Calculated properties

Compound & System & Theory & Remark & Cation–anion polar displacement along the film normal in cation plane 19 [Å] & Cation–anion polar displacement along the film normal in cation plane 20 [Å] & Cation–anion polar displacement along the film normal in cation plane 21 [Å] & Cation–anion polar displacement along the film normal in cation plane 22 [Å] & Cation–anion polar displacement along the film normal in cation plane 23 [Å] & Cation–anion polar displacement along the film normal in cation plane 24 [Å] \\
\hline
Pt(001)/P4mm-PbTiO3(001)/Pt(001) junction in short circuit & 25 cation planes thick, ending in TiO2, fcc Pt strained to fit the film, abrupt single-domain model, planes counted from the interface that the polarization points away from & r²SCAN+rVV10 & not checked against measurements & 0.33 & 0.45 & 0.33 & 0.45 & 0.33 & 0.41 \\